Calculated properties

* Ti5NbC4 (titanium niobium carbide) (C2/m): r²SCAN average atomic basin volume of titanium from Bader analysis 11.9 Å³, average atomic basin volume of niobium from Bader analysis 10.8 Å³, average atomic basin volume of carbon from Bader analysis 13.2 Å³
* Rb3CdB5O10 (P2_1/c): r²SCAN average atomic basin volume of rubidium from Bader analysis 26.6 Å³, average atomic basin volume of cadmium from Bader analysis 17.6 Å³, average atomic basin volume of boron from Bader analysis 1.7 Å³, average atomic basin volume of oxygen from Bader analysis 17.4 Å³
* Mn3Fe2Ge3 (manganese iron germanide) (P6_3/mcm): r²SCAN average atomic basin volume of manganese from Bader analysis 12.6 Å³, average atomic basin volume of iron from Bader analysis 11.2 Å³, average atomic basin volume of germanium from Bader analysis 16.4 Å³
* hexagonal YH3 (P6_3cm): r²SCAN average atomic basin volume of yttrium from Bader analysis 13.7 Å³, average atomic basin volume of hydrogen from Bader analysis 8.2 Å³
* Sc5TiAu4 intermetallic (P4/mmm): r²SCAN average atomic basin volume of scandium from Bader analysis 11.7 Å³, average atomic basin volume of titanium from Bader analysis 26.2 Å³, average atomic basin volume of gold from Bader analysis 28.2 Å³
* InCl2 (indium chloride) (Pnna): r2SCAN+rVV10 average atomic basin volume of indium from Bader analysis 23.2 Å³, average atomic basin volume of chlorine from Bader analysis 33.3 Å³
* Ni4CdP3 (nickel cadmium phosphide) (Imm2): r²SCAN average atomic basin volume of nickel from Bader analysis 10.6 Å³, average atomic basin volume of cadmium from Bader analysis 15.9 Å³, average atomic basin volume of phosphorus from Bader analysis 15.0 Å³
* Y2Pt3Zn intermetallic (P6_3/mmc): r²SCAN average atomic basin volume of yttrium from Bader analysis 14.8 Å³, average atomic basin volume of platinum from Bader analysis 22.5 Å³, average atomic basin volume of zinc from Bader analysis 13.2 Å³
* YTe2 (yttrium telluride) (C2/m): r2SCAN+rVV10 average atomic basin volume of yttrium from Bader analysis 16.2 Å³, average atomic basin volume of tellurium from Bader analysis 36.7 Å³
* Y2Pd2Sn intermetallic (P4/mbm): r²SCAN average atomic basin volume of yttrium from Bader analysis 15.4 Å³, average atomic basin volume of palladium from Bader analysis 24.6 Å³, average atomic basin volume of tin from Bader analysis 29.7 Å³
* Ba2Ce(CO3)3F (P21/m): r2SCAN+U average atomic basin volume of barium from Bader analysis 23.4 Å³, average atomic basin volume of cerium from Bader analysis 16.9 Å³, average atomic basin volume of carbon from Bader analysis 3.2 Å³, average atomic basin volume of oxygen from Bader analysis 14.2 Å³, average atomic basin volume of fluorine from Bader analysis 14.7 Å³
* Cs2KMg2F7 (cesium potassium magnesium fluoride) (I4/mmm): r²SCAN average atomic basin volume of cesium from Bader analysis 31.8 Å³, average atomic basin volume of potassium from Bader analysis 17.4 Å³, average atomic basin volume of magnesium from Bader analysis 4.6 Å³, average atomic basin volume of fluorine from Bader analysis 14.4 Å³
* KAgLa2Br8 (P2/m): r2SCAN+rVV10 average atomic basin volume of potassium from Bader analysis 21.3 Å³, average atomic basin volume of silver from Bader analysis 20.8 Å³, average atomic basin volume of lanthanum from Bader analysis 22.1 Å³, average atomic basin volume of bromine from Bader analysis 41.4 Å³
* KSmTe2 (potassium samarium telluride) (R-3m): r2SCAN+rVV10 average atomic basin volume of potassium from Bader analysis 22.2 Å³, average atomic basin volume of samarium from Bader analysis 20.2 Å³, average atomic basin volume of tellurium from Bader analysis 50.8 Å³
* Sr2Eu(PO4)2 (R-3m): r²SCAN average atomic basin volume of strontium from Bader analysis 15.8 Å³, average atomic basin volume of europium from Bader analysis 17.8 Å³, average atomic basin volume of phosphorus from Bader analysis 2.7 Å³, average atomic basin volume of oxygen from Bader analysis 14.0 Å³
* RaZn2As2 (radium zinc arsenide) (I4/mmm): r²SCAN average atomic basin volume of radium from Bader analysis 30.8 Å³, average atomic basin volume of zinc from Bader analysis 14.7 Å³, average atomic basin volume of arsenic from Bader analysis 29.8 Å³
* YPd3In2 (P-3m1): r²SCAN average atomic basin volume of yttrium from Bader analysis 14.1 Å³, average atomic basin volume of palladium from Bader analysis 20.6 Å³, average atomic basin volume of indium from Bader analysis 18.0 Å³
* Li3AmS3 (lithium americium sulfide) (R-3): r²SCAN average atomic basin volume of lithium from Bader analysis 3.7 Å³, average atomic basin volume of americium from Bader analysis 20.2 Å³, average atomic basin volume of sulfur from Bader analysis 36.0 Å³
* MgGeF6 (R-3): r²SCAN average atomic basin volume of magnesium from Bader analysis 4.5 Å³, average atomic basin volume of germanium from Bader analysis 5.3 Å³, average atomic basin volume of fluorine from Bader analysis 14.2 Å³
* Ca3Pd4Zn4 intermetallic (Immm): r²SCAN average atomic basin volume of calcium from Bader analysis 14.2 Å³, average atomic basin volume of palladium from Bader analysis 26.5 Å³, average atomic basin volume of zinc from Bader analysis 18.0 Å³
* Fe2P2O7·2H2O (P2_1/c): r2SCAN+U average atomic basin volume of iron from Bader analysis 9.8 Å³, average atomic basin volume of hydrogen from Bader analysis 2.0 Å³, average atomic basin volume of phosphorus from Bader analysis 2.8 Å³, average atomic basin volume of oxygen from Bader analysis 15.0 Å³
* Yb3Ga8 intermetallic (Immm): r²SCAN average atomic basin volume of ytterbium from Bader analysis 17.5 Å³, average atomic basin volume of gallium from Bader analysis 21.2 Å³
* Sc2Ir3Al9 intermetallic (C2/c): r²SCAN average atomic basin volume of scandium from Bader analysis 11.8 Å³, average atomic basin volume of iridium from Bader analysis 39.1 Å³, average atomic basin volume of aluminum from Bader analysis 9.0 Å³
* ordered Rb0.5Li0.5HgBr3 (P1): r2SCAN+rVV10 average atomic basin volume of rubidium from Bader analysis 29.6 Å³, average atomic basin volume of lithium from Bader analysis 4.2 Å³, average atomic basin volume of mercury from Bader analysis 24.2 Å³, average atomic basin volume of bromine from Bader analysis 39.2 Å³
* HfNb4In intermetallic (Cmmm): r²SCAN average atomic basin volume of hafnium from Bader analysis 17.7 Å³, average atomic basin volume of niobium from Bader analysis 19.1 Å³, average atomic basin volume of indium from Bader analysis 22.8 Å³
* Cs4OsO6 (cesium osmium oxide) (R-3c): r²SCAN average atomic basin volume of cesium from Bader analysis 35.6 Å³, average atomic basin volume of osmium from Bader analysis 8.8 Å³, average atomic basin volume of oxygen from Bader analysis 15.7 Å³
* Fe3Cu intermetallic (Cmmm): r²SCAN average atomic basin volume of iron from Bader analysis 11.6 Å³, average atomic basin volume of copper from Bader analysis 12.1 Å³
* Ca2AgTaO6 (calcium silver tantalum oxide) (P2_1/m): r²SCAN average atomic basin volume of silver from Bader analysis 15.1 Å³, average atomic basin volume of calcium from Bader analysis 11.9 Å³, average atomic basin volume of tantalum from Bader analysis 8.9 Å³, average atomic basin volume of oxygen from Bader analysis 13.5 Å³
* MgCo3Si7 (R-3c): r²SCAN average atomic basin volume of magnesium from Bader analysis 5.5 Å³, average atomic basin volume of cobalt from Bader analysis 13.9 Å³, average atomic basin volume of silicon from Bader analysis 13.2 Å³
* C13H13N3O4 (P2_1): r2SCAN+rVV10 average atomic basin volume of carbon from Bader analysis 9.8 Å³, average atomic basin volume of hydrogen from Bader analysis 4.8 Å³, average atomic basin volume of oxygen from Bader analysis 16.9 Å³, average atomic basin volume of nitrogen from Bader analysis 12.0 Å³
* Sr5P9 (strontium phosphide) (Fdd2): r²SCAN average atomic basin volume of strontium from Bader analysis 19.6 Å³, average atomic basin volume of phosphorus from Bader analysis 27.4 Å³
* LaY2Sb3 (lanthanum yttrium antimonide) (Immm): r2SCAN+rVV10 average atomic basin volume of lanthanum from Bader analysis 23.4 Å³, average atomic basin volume of yttrium from Bader analysis 17.3 Å³, average atomic basin volume of antimony from Bader analysis 43.3 Å³